Computed values

DFT (PBEsol) run on MgScAl6 (P4/mmm), (001)-plane biaxial strain: -1% finished: V/N = 17 Å³ per atom